DFT results

PbLa2Te4 (I-42d), (100) surface
functional: r²SCAN+rVV10
E_surf: 0.51 J/m^2

Cu₃PSe₃S (Cm, monoclinic), (223̄) slab
functional: r²SCAN
remark: may be polar
E_surf: 0.38 J/m^2

Mg₅Zn₆ (Cmmm, orthorhombic), (111) slab
functional: r²SCAN
E_surf: 0.79 J/m^2

BaAg₂GeTe₄ (I222, orthorhombic), (031) slab
functional: r²SCAN
E_surf: 0.32 J/m^2

Ga2MoO6 (P42/mnm), (110) surface
functional: r²SCAN
E_surf: 0.57 J/m^2

LaAg₁₀Al₂ (Fmmm, orthorhombic), (012) slab
functional: r²SCAN
E_surf: 1.05 J/m^2

LaPd2Sb2 (P4/nmm), (100) surface
functional: r²SCAN
E_surf: 0.79 J/m^2

ScZr₄N₅ (I4/m, tetragonal), (001) slab
functional: r²SCAN
E_surf: 1.59 J/m^2